Computed values

At the LAK level, substitutional Nb on the Hf site in the TiN(001)/m-HfO2(010)/TiN(001) MIM stack, O-rich by 7.5 per nm² (3.0 Å from the electrode's outermost atomic layer at interface 1, bonded to 7 O, 9.4×10¹³ cm⁻²) (remark: one site in one model; only its sign was checked against measurements) shows an electron injection barrier shift (positive = EWF increase) of -0.10 eV.